formula; system; method; remark; tilt of the tails from the surface normal [degrees]
bare monoclinic ZrO2(001) substrate; ordered monolayer of the thiol C8H18S (R-SH → RS* + H*, R = octyl, H* on a surface anion), Γ = 3.73 molecules nm⁻², 1/cell; rev-vdW-DF2; "this kind of calculation missed its lab check; such tilts were far too large"; 49
adsorbate-free Ag(111) surface; ordered monolayer of the sulfonic acid C18H38O3S (R-SO3H → RSO3* + ½ H2, R = octadecyl), Γ = 3.47 molecules nm⁻², 1/cell; rev-vdW-DF2; "this kind of calculation missed its lab check; such tilts were far too large"; 51